We ran HSE06 ΔSCF on r2SCAN+rVV10 geometries on a Sn atom (in Cl2Sn; bonded to 2 Cl, and to 2 O of the surface) of the adsorbed product of the step O-H* + O-SnCl3* → (O)2SnCl2* + HCl (earlier: SnCl4 binds at O-H and loses Cl as HCl) on amorphous SiO2 with 4.1 OH per nm² (coverage 0.69 per nm²) (remark: its lab check passed, but had no case like this; one small patch, and a learned potential made the glass; the surface is metastable, as it has a lower form; its calibration, in a metal, may not carry over; the product may have lower forms) and found that its core-level Sn 3d5/2 binding energy (from the vacuum level of the adsorbate-free surface, calibrated to one measured line) is 494.19 eV.